## HfO₂ in Pca2₁, Y dopant on a Hf site, charge 0, spin 1/2, about C1 symmetry, nucleus: Hf with 7 O at 2.02 to 2.22 Å, 2.2 Å from the atom with the most spin
r2SCAN on HSE06 geometries results
remark: a lower, rearranged state exists; the defect's images may have set the spin's place; the electron may be partly the host's own
net spin on the atom (in its Voronoi cell): -0.016 electrons